DFT results

NaYSe2 [R-3m] / r²SCAN+rVV10 (remark: without LO-TO splitting) / highest optical phonon frequency at Γ 224 cm⁻¹
AgTaO3 [P4/mbm], holes / HSE06+SOC / S at carrier concentration 1e+18 cm⁻³ and T = 900 K 847 uV/K / S at carrier concentration 1e+19 cm⁻³ and T = 900 K 649 uV/K / S at carrier concentration 1e+20 cm⁻³ and T = 900 K 452 uV/K / S at carrier concentration 1e+21 cm⁻³ and T = 900 K 266 uV/K
C6H8Cl2N2O2Zn [Pc], electrons / HSE06+SOC (remark: The electrons are so heavy that they may hop rather than move in bands, which the calculation assumes) / S at carrier concentration 1e+18 cm⁻³ and T = 900 K -776 uV/K / S at carrier concentration 1e+19 cm⁻³ and T = 900 K -577 uV/K / S at carrier concentration 1e+20 cm⁻³ and T = 900 K -378 uV/K / S at carrier concentration 1e+21 cm⁻³ and T = 900 K -176 uV/K
MnNiP [P-62m] / r2SCAN / root-mean-square displacement of Mn along one axis at 0 K 0.043 Å / root-mean-square displacement of Ni along one axis at 0 K 0.041 Å / root-mean-square displacement of P along one axis at 0 K 0.045 Å
Cs2In3 [I4/mmm], hole carriers / r²SCAN+SOC (remark: The undoped crystal's own electrons and holes change the coefficient by 10 μV/K or more up to 10²⁰ per cm³ at 300 K, up to 10²⁰ at 600 K and up to 10²⁰ at 900 K, and the second set's often at heavier doping and lower temperature too. Those values, of which some even have their sign reversed, hang on the gap, and on giving electrons and holes the same relaxation time. r2SCAN can close a real gap. HSE06 gives these bands a gap of 0.16 eV) / S at carrier concentration 1e+18 cm⁻³ and T = 300 K -83 uV/K / S at carrier concentration 1e+19 cm⁻³ and T = 300 K -60 uV/K / S at carrier concentration 1e+20 cm⁻³ and T = 300 K 90 uV/K / S at carrier concentration 1e+21 cm⁻³ and T = 300 K 19 uV/K
Mg6ZnVO8 [P4/mmm] / r²SCAN+U and HSE06 / ωLO,max 696 cm⁻¹
Pr3UO6Cl3 [P63/m], at 300 K / r2SCAN / median vg of heat-carrying phonons along the κ_max direction 1.9 km s⁻¹ / κ-weighted median phonon lifetime for transport along the most conductive direction 5.2 ps
Ti7TaN8 [Fm-3m] / PBEsol+SOC / free-carrier plasma frequency 7.7 eV / root-mean-square Fermi velocity 0.73 ×10⁶ m/s / Fermi-level density of states g(EF) summed over spin 0.41 per eV per atom / electron-phonon coupling parameter λep 0.81 / λtr 1.07 / phonon energy at which the cumulative transport electron-phonon coupling reaches half its total 26 meV
delafossite AgAlO2 [R-3m] / r2SCAN / electron Fröhlich coupling constant 1.04 / electron polaron binding energy Ep 69 meV / polaron mass for electrons 0.64 m₀ / mean energy of the longitudinal polar phonons 67 meV
Nb2SbO7F [Cmmm], electrons in the conduction band / r²SCAN+SOC / S at carrier concentration 1e+18 cm⁻³ and T = 300 K -370 uV/K / S at carrier concentration 1e+19 cm⁻³ and T = 300 K -184 uV/K / S at carrier concentration 1e+20 cm⁻³ and T = 300 K -90 uV/K / S at carrier concentration 1e+21 cm⁻³ and T = 300 K -70 uV/K
orthorhombic MnCoGe / r2SCAN / rms displacement of Mn along the a axis at 298 K 0.084 Å / root-mean-square displacement of manganese atoms along b at 298 K 0.083 Å / rms thermal displacement of Mn atoms parallel to c at 298 K 0.085 Å / rms displacement of Co along the a axis at 298 K 0.077 Å / root-mean-square displacement of cobalt atoms along b at 298 K 0.070 Å / rms thermal displacement of Co atoms parallel to c at 298 K 0.068 Å
TiRhSn [Cm], at 300 K / r2SCAN / a-axis lattice thermal conductivity 8.2 W/mK / phonon thermal conductivity along b 9.3 W/mK / lattice thermal conductivity along the c axis 6.4 W/mK
ordered Hf0.5Ti0.5S3 [Pm], at 600 K / r²SCAN+rVV10 / phonon frequency below which 50% of the heat is carried 49 cm⁻¹ / phonon frequency below which 90% of the heat is carried 149 cm⁻¹
C6H4Cl2N2NiS [Pmma] / r²SCAN+rVV10 (remark: without LO-TO splitting) / highest optical phonon frequency at Γ 3228 cm⁻¹
MgAg2In [Fm-3m] / r2SCAN / mean vibrational wavenumber of the Mg sublattice 197 cm⁻¹ / mean vibrational wavenumber of the Ag sublattice 81 cm⁻¹ / mean vibrational wavenumber of the In sublattice 106 cm⁻¹
Ba3Co10O17 [R-3m] / r²SCAN+U / rms thermal displacement of Ba atoms parallel to c at 298 K 0.090 Å / square root of the mean-square displacement (MSD) of Ba along an axis normal to c at 298 K 0.079 Å / rms thermal displacement of Co atoms parallel to c at 298 K 0.063 Å / square root of the mean-square displacement (MSD) of Co along an axis normal to c at 298 K 0.060 Å / rms thermal displacement of O atoms parallel to c at 298 K 0.079 Å / square root of the mean-square displacement (MSD) of O along an axis normal to c at 298 K 0.079 Å
InAsSe [Pnma] / HSE06+SOC / σ/τ (undoped, 600 K) 6e-05 ×10¹⁸ per Ω m s / σ/τ (undoped, 900 K) 0.0058 ×10¹⁸ per Ω m s
Cu2HgSnTe3Se [Cm] / HSE06+SOC / 300 K intrinsic carrier concentration 1.6e+17 cm⁻³ / 600 K intrinsic carrier concentration 2.4e+18 cm⁻³ / 900 K intrinsic carrier concentration 8.5e+18 cm⁻³
BaSi2P2 [P4_2mc], at 600 K / r2SCAN / intragranular κ_lat along the a axis (grain size 100 nm) 1.1 W/mK / lattice thermal conductivity along the b axis within a single 100 nm grain 1.1 W/mK / c-axis lattice thermal conductivity of a single 100 nm grain 1.0 W/mK
ScAlV2O6 [P1] / r²SCAN+U and HSE06 / ωLO,max 776 cm⁻¹
YMn2O5 [Pbam] / r²SCAN+U / compressive thermal stress along a per unit temperature rise in a fixed cell at 300 K 3.5 MPa/K / temperature derivative of thermal pressure in the b direction at 300 K 3.1 MPa/K / thermal pressure coefficient along the c axis at 300 K 3.7 MPa/K
SrIn2Se2S2 [Cccm], electrons / r²SCAN+SOC / S at carrier concentration 1e+18 cm⁻³ and T = 600 K -571 uV/K / S at carrier concentration 1e+19 cm⁻³ and T = 600 K -378 uV/K / S at carrier concentration 1e+20 cm⁻³ and T = 600 K -206 uV/K / S at carrier concentration 1e+21 cm⁻³ and T = 600 K -64 uV/K
Mg2MnO4 [Cmmm], at 300 K / r²SCAN+U / median group speed of heat-carrying modes in the direction of poorest heat conduction 3.6 km s⁻¹ / τ_median of heat carriers along the axis of smallest κ 9.9 ps
Ga3AsTe2Se [Cm] / HSE06+SOC / thermopower of the undoped material at 900 K assuming DOS-proportional scattering -627 uV/K
KMnCl3·2H2O [P-1] / r²SCAN+U and HSE06 / ωLO,max 3581 cm⁻¹
SrLa3MgAlO8 [Amm2] / r2SCAN (remark: signs depend on the cell's orientation) / piezoelectric tensor component e15 0.14 C/m2 / piezoelectric tensor component e24 0.46 C/m2 / piezoelectric tensor component e31 0.05 C/m2 / piezoelectric tensor component e32 0.52 C/m2 / piezoelectric tensor component e33 -0.13 C/m2
Sb2SiTe4 [R-3m] / r²SCAN+rVV10 / volume 30.3 A^3/atom
LaPO4 [Cmcm] / r2SCAN / mean onsite force constant of the lanthanum atoms 194 N/m / mean onsite force constant of the phosphorus atoms 1010 N/m / mean onsite force constant of the oxygen atoms 320 N/m
YAsSe [Pnma] / r2SCAN / vibrational free energy at 50 K 27 meV atom⁻¹ / vibrational free energy at 100 K 23 meV atom⁻¹ / vibrational free energy at 200 K 3 meV atom⁻¹ / vibrational free energy at 298 K -29 meV atom⁻¹ / vibrational free energy at 600 K -169 meV atom⁻¹ / vibrational free energy at 1000 K -414 meV atom⁻¹
ordered Ba0.5Sr0.5Te [R-3m], hole carriers / HSE06+SOC / S at carrier concentration 1e+18 cm⁻³ and T = 600 K 560 uV/K / S at carrier concentration 1e+19 cm⁻³ and T = 600 K 363 uV/K / S at carrier concentration 1e+20 cm⁻³ and T = 600 K 180 uV/K / S at carrier concentration 1e+21 cm⁻³ and T = 600 K 61 uV/K
HfNiCuSi2 [I-4m2] / r2SCAN / maximum phonon energy 66 meV
La2GeMoO8 [I-4], hole carriers / HSE06+SOC / peak τ-scaled power factor σS²/τ at 300 K 17 ×10¹⁰ W/(m K² s) / peak τ-scaled power factor σS²/τ at 600 K 19 ×10¹⁰ W/(m K² s) / peak τ-scaled power factor σS²/τ at 900 K 18 ×10¹⁰ W/(m K² s)